Computed values

| Compound | Symmetry | Method | Remark | Result |
|---|---|---|---|---|
| HoLuS3 | R32 | HSE06 | 4f levels left out | calculated min. direct gap 3.67 eV |
| NaNi₃O₆Br | P1, no. 1 | r²SCAN+rVV10 | - | crystal density 4.27 g/cm3; cohesive energy per atom 4.19 eV per atom |
| K₂NbCl₄F₂ | C2/m, no. 12 | constrained RPA (on r²SCAN's bands without spin) | - | ratio (cost of electron transfer between two ions)/(orbital broadening by hopping) 9.69; U/W for the frontier d manifold in the constrained random-phase approximation 9.31; constrained-RPA on-site interaction U for the frontier d manifold 4.1 eV |
| LaAuIn | Pnma | r2SCAN | - | bulk modulus B0 75 GPa |
| Ra₃Ba₂Zr₃O₁₁ (radium barium zirconium oxide) | P4/mmm, no. 123 | PBEsol | - | ΔEf -3.2 eV per atom |
| BaCaLu2O5 | Cmcm | HSE06 | - | ΔEf -3.3 eV per atom |
| HfRh₆B₃ (hafnium rhodium boride) | P6₃mc, no. 186 | r2SCAN | - | crystal density 11.25 g/cm3; ΔE vs. competing phases 95 meV/atom; cohesive energy per atom 6.30 eV per atom; density of states at the Fermi level 0.76 per eV per atom |
| LiNi₃O₄ (lithium nickel oxide) | Cmmm, no. 65 | r²SCAN+U | - | V/N 9 A^3/atom |
| Al₃O₄F | Cc, no. 9 | r²SCAN+rVV10 | - | ΔEf -3.4 eV per atom |
| Rb₂AgYCl₆ (rubidium silver yttrium chloride) | Fm3̄m, no. 225 | r²SCAN+rVV10 | - | net spin moment 0.0 Bohr magnetons per atom |
| KVMoF₆ (potassium vanadium molybdenum fluoride) | F4̄3m, no. 216 | HSE06 | - | ΔEf -2.9 eV per atom |
| TlCuZrTe₃ (thallium copper zirconium telluride) | Cmcm, no. 63 | r²SCAN+rVV10 | - | bulk modulus B0 37 GPa |
| Tl2CuPdCl6 | P21/m | r²SCAN+rVV10 | - | calculated VBM–CBM gap 0.6 eV |
| RbMn₃TiO₈ (rubidium manganese titanium oxide) | Cm, no. 8 | r2SCAN | - | maximum local magnetic moment 3.17 μ_B; net magnetization 0.23 T; magnetic energy difference ΔE = E_other − EFM (lowest-energy other order) -6 meV per magnetic atom |
| CuTaO₃ (copper tantalum oxide) | C2/m, no. 12 | r2SCAN | - | ΔEf -2.3 eV per atom |
| ScHfCo₂ intermetallic | Fm3̄m, no. 225 | r2SCAN | - | V/N 16 A^3/atom |